Task: estimate the r2SCAN result for tetragonal PdSe in P42/m.
Answer: heat of formation -0.39 eV/atom